Calculated properties

We ran DFT (r2SCAN) on Rh2ZrIn [I4/mmm] (remark: metallic, and in good metals electrons carry most of the heat) and found that its electronic thermal conductivity by Wiedemann Franz at 300 K is 52 W/(m K), its bulk over shear modulus is 2.42, its longitudinal sound speed is 5.29 km/s, its transverse sound speed is 2.73 km/s, its mean sound speed is 3.06 km/s, its Debye temperature is 355 K and its minimum lattice thermal conductivity is 0.91 W/(m K). When Ru5PdAl6 [Immm] is calculated with DFT (r2SCAN) (remark: metallic, and in good metals electrons carry most of the heat), the electronic thermal conductivity by Wiedemann Franz at 300 K is 59 W/(m K), the bulk over shear modulus is 1.83, the longitudinal sound speed is 6.77 km/s, the transverse sound speed is 3.81 km/s, the mean sound speed is 4.24 km/s, the Debye temperature is 532 K and the minimum lattice thermal conductivity is 1.4 W/(m K).